First-principles data

crystal	space group	case	expt.	method	remark	result
tetragonal Al2GaInP4	No. 115	-	-	LDA	-	calculated smallest valence-to-conduction band gap at the same k-point 1.522 eV
KLiPdF6	P312	-	-	DD-RSH-CAM	-	calculated smallest valence-to-conduction band gap at the same k-point 9.304 eV
RbCdTlCl6	P312	-	-	LDA	doubtful: it relaxed to a cell whose proportions differ from the given one's by over 8%	calculated smallest valence-to-conduction band gap at the same k-point 2.219 eV
monoclinic Mg3O4Zn	No. 12	-1.6% (010) biaxial strain	-	SCAN0	-	calculated smallest valence-to-conduction band gap at the same k-point 6.981 eV
anatase titanium dioxide	No. 141	uniaxial strain ∥ [100]: -0.75%	unstrained TiO2 (anatase, I41/amd): smallest direct gap 3.5 eV	HSE06	-	calculated smallest valence-to-conduction band gap at the same k-point 4.004 eV
chalcopyrite copper indium diselenide	-	+0.8% (110) biaxial strain	unstrained CuInSe2 (I-42d): band gap 1.0 eV	HSE06	-	calculated smallest valence-to-conduction band gap at the same k-point 0.799 eV; ΔE vs. the undeformed cell 1.005 meV/atom; direction-averaged in-plane stress σip (positive for tension) 0.799 GPa
tetragonal CdPRb	No. 129	same cell size and shape as KCdP	-	HSE06	-	calculated smallest valence-to-conduction band gap at the same k-point 1.260 eV
thortveitite-type scandium disilicate	-	-1.2% (001) biaxial strain	-	LDA	-	calculated smallest valence-to-conduction band gap at the same k-point 4.501 eV